DFT-PBEsol gives antiperovskite Lu3AlC [Pm-3m] a formation energy from the elements of -0.48 eV/atom.